Computed values

Ca₅Ga₅Sn in P-6m2
functional: r2SCAN
CIE 1976 lightness: 79
CIE 1976 a* coordinate: 2
yellowness (b*): -3
chroma C*: 3

HfTa₅Nb₆ in Immm
functional: r2SCAN
CIE 1976 lightness: 73
CIE 1976 a* coordinate: 10
yellowness (b*): -1
chroma C*: 10

CaY2Au4Zn in R-3m
functional: r2SCAN
CIE 1976 lightness: 79
CIE 1976 a* coordinate: 2
yellowness (b*): 5
chroma C*: 5

YAuAl₃ in I4mm
functional: r2SCAN
CIE 1976 lightness: 81
CIE 1976 a* coordinate: 0.00
yellowness (b*): 1
chroma C*: 1

Mg₂RhAl₄Ge₂ in I4/mmm
functional: r2SCAN
CIE 1976 lightness: 78
CIE 1976 a* coordinate: 0.00
yellowness (b*): -8
chroma C*: 8

Au₃Zn₂Al in Cmmm
functional: r2SCAN
CIE 1976 lightness: 88
CIE 1976 a* coordinate: -1
yellowness (b*): 0.00
chroma C*: 1

Au₃Bi in R-3m
functional: r2SCAN
CIE 1976 lightness: 82
CIE 1976 a* coordinate: 1
yellowness (b*): 4
chroma C*: 4

Mg₈NiIn₅ in I-4
functional: r2SCAN
CIE 1976 lightness: 92
CIE 1976 a* coordinate: 0.00
yellowness (b*): 0.00
chroma C*: 0.00

La6SbAs2P3 in C2/m
functional: r2SCAN+rVV10
CIE 1976 lightness: 63
CIE 1976 a* coordinate: 4
yellowness (b*): -3
chroma C*: 6

MgSn₄ in P2₁/c
functional: r2SCAN
CIE 1976 lightness: 86
CIE 1976 a* coordinate: -2
yellowness (b*): 2
chroma C*: 3

Nb₄RhPt₃ in P4/mmm
functional: r2SCAN
CIE 1976 lightness: 84
CIE 1976 a* coordinate: -2
yellowness (b*): 6
chroma C*: 6

SrPt2In in Pmma
functional: r2SCAN
CIE 1976 lightness: 79
CIE 1976 a* coordinate: 3
yellowness (b*): 6
chroma C*: 6

Y₆AuIn₅ in Cmmm
functional: r2SCAN
CIE 1976 lightness: 80
CIE 1976 a* coordinate: 2
yellowness (b*): 0.00
chroma C*: 2

MgZrRh₄Zn₂ in P4/mmm
functional: r2SCAN
CIE 1976 lightness: 78
CIE 1976 a* coordinate: 2
yellowness (b*): 2
chroma C*: 3

MgCu₈Sn₃ in P3m1
functional: r2SCAN
CIE 1976 lightness: 89
CIE 1976 a* coordinate: 1
yellowness (b*): 5
chroma C*: 5

La₄PtS₇ in C2/m
functional: r2SCAN
CIE 1976 lightness: 54
CIE 1976 a* coordinate: 0.00
yellowness (b*): -7
chroma C*: 7

ScPd₅Te in P4/mmm
functional: r2SCAN
CIE 1976 lightness: 81
CIE 1976 a* coordinate: 2
yellowness (b*): 5
chroma C*: 5

YCu₆Si₂ in P4/mmm
functional: r2SCAN
CIE 1976 lightness: 78
CIE 1976 a* coordinate: 6
yellowness (b*): 8
chroma C*: 10

Ba2AlSn2 in Ibam
functional: r2SCAN
CIE 1976 lightness: 69
CIE 1976 a* coordinate: 0.00
yellowness (b*): 0.00
chroma C*: 0.00

Sc6RhTe2 in P-62m
functional: r2SCAN
CIE 1976 lightness: 72
CIE 1976 a* coordinate: 7
yellowness (b*): 7
chroma C*: 10

ScC in Pnma
functional: r2SCAN
CIE 1976 lightness: 60
CIE 1976 a* coordinate: 0.00
yellowness (b*): 1
chroma C*: 1

hP6-WB₂
functional: r2SCAN
CIE 1976 lightness: 78
CIE 1976 a* coordinate: -2
yellowness (b*): 6
chroma C*: 6

Ca2Rh4IrB4 in Fmmm
functional: r2SCAN
CIE 1976 lightness: 76
CIE 1976 a* coordinate: 3
yellowness (b*): 4
chroma C*: 5

LuNi₇O₁₂ in Im-3
functional: r2SCAN+U
CIE 1976 lightness: 59
CIE 1976 a* coordinate: 5
yellowness (b*): -2
chroma C*: 6

Ca₂Fe₂C₃ in C2/m
functional: r2SCAN
CIE 1976 lightness: 71
CIE 1976 a* coordinate: 3
yellowness (b*): -1
chroma C*: 3

MgCo₆Ge₆ in Immm
functional: r2SCAN
CIE 1976 lightness: 72
CIE 1976 a* coordinate: -1
yellowness (b*): 1
chroma C*: 1

Pd₃PtBi₂ in Immm
functional: r2SCAN
CIE 1976 lightness: 84
CIE 1976 a* coordinate: -1
yellowness (b*): 4
chroma C*: 4

ScNiCuIn in F-43m
functional: r2SCAN
CIE 1976 lightness: 75
CIE 1976 a* coordinate: 7
yellowness (b*): 14
chroma C*: 15

Ag₃Au₂Ga₃ in Cmcm
functional: r2SCAN
CIE 1976 lightness: 89
CIE 1976 a* coordinate: 0.00
yellowness (b*): 4
chroma C*: 4

YSc₄S₅ in Immm
functional: r2SCAN
CIE 1976 lightness: 85
CIE 1976 a* coordinate: -2
yellowness (b*): 42
chroma C*: 42

ordered Zr₀.₅Ti₀.₅Ni in P2₁/m
functional: r2SCAN
CIE 1976 lightness: 79
CIE 1976 a* coordinate: -1
yellowness (b*): 1
chroma C*: 2

Sr₃Pt₂Si₂ in Immm
functional: r2SCAN
CIE 1976 lightness: 80
CIE 1976 a* coordinate: 1
yellowness (b*): 2
chroma C*: 3